Simulation summary

WC gives a (11-20)-oriented GaAl2P3 surface (P3m1) (7.8 Å film) an electron affinity χ of 4.34 eV.